First-principles data

## magnesium aluminate spinel [Fd$\bar{3}$m], Al-site C
r2SCAN with HSE06 band edges results
remark: a further charge may be stable; this method missed its lab check
highest stable charge state: 1 e
lowest stable charge state: -1 e

## CH$_{3}$NC(CH$_{3}$)O* → CH$_{3}$C(O)NCH$_{2}$* + H* on Rh(111)
harmonic transition-state theory on optB88-vdW//rev-vdW-DF2 results
remark: the same calculation in rev-vdW-DF2 missed its lab check on barriers
log10(k$_{1}$/s⁻¹), forward step, T = 200 °C: 5.6
log10(k$_{1}$/s⁻¹), forward step, T = 300 °C: 6.8
log10(k$_{1}$/s⁻¹), forward step, T = 400 °C: 7.6
log10 of the reverse reaction rate per site in s⁻¹ at unit coverages and 300 °C: 6.0

## diamond cubic silicon [Fd$\bar{3}$m], substitutional Mn, charge -2, spin 5/2, about Td symmetry, nucleus: Mn with 4 Si at 2.43 to 2.44 Å, part of the defect and with the most spin
r2SCAN on HSE06 geometries results
remark: not checked against measurements
⁵⁵Mn quadrupole coupling constant C$_{Q}$: 0.00 MHz

## gallium arsenide [F$\bar{4}$3m], recoiling As atom, bonded to 4 Ga, 144-atom cell at 0 K, kicked about 3° off [110], 33° from pointing at a bonded neighbour, on a line that passes 0.2 Å from the As atom 4.0 Å ahead, one trajectory after a recoil of 27.1 eV
r2SCAN molecular dynamics results
time to peak potential energy: 179.4 fs
displacement of the primary knock-on atom from its lattice site at maximum potential energy: 5.40 angstrom
d$_{min}$(As–As) reached in the cell: 1.93 angstrom
closest approach between any arsenic atom and any gallium atom in the cell: 1.74 angstrom
d$_{min}$(Ga–Ga) reached in the cell: 2.16 angstrom

## CHNH$_{2}$* → CNH$_{2}$* + H* on Co(0001)
RPBE//rev-vdW-DF2 results
remark: the program warned about an electronic state
forward barrier E$_{a}$,fwd, referenced to the adsorbed reactant: 0.03 eV

## the reaction CpH* → (Cp)* + H* on Si-terminated tetragonal MoSi2(112)
r2SCAN+rVV10//rev-vdW-DF2 results
remark: not checked against measurements; the surface itself rearranges
reaction energy for separately adsorbed reactants and products: 0.23 eV

## the gas-phase ion-pair formation e⁻ + Rh(MeCp)(C2H4) → Rh(MeCp)⁻ + C2H4⁺ + e⁻
B2GP-PLYP-D3(BJ)//ωB97X-D3(BJ) results
remark: not checked against measurements
E$_{th}$ (thermochemical, 0 K): 11.93 eV

## NH2 adsorbed on Ni/Si-terminated NiSi(010) (axes b < a < c)
optB88-vdW//rev-vdW-DF2 results
remark: the same calculation in rev-vdW-DF2 missed its lab check
E$_{f}$ (vs. NH$_{3}$(g), H$_{2}$(g)): -0.99 eV